Simulation summary

crystal	space group	method	theoretical lowest direct bandgap [eV]
Zn2SiTe4	I-4	r2SCAN+rVV10	1.39